DFT results

* O vacancy with 2 Al substituting for 2 adjacent Hf near the monoclinic HfO2(001)/amorphous SiO2 interface, located in the monoclinic-phase HfO2, 0.2 Å off interface #1: DFT (r2SCAN) (remark: one site in one model; the defect moves or rebonds away from this site; a nearby site is lower; a lower state of another sort isn't counted; not checked against measurements) passivation reaction energy (negative if exothermic) exchanging atoms with fcc Al and hcp Hf (Fermi level at mid-gap of monoclinic HfO2) 5.09 eV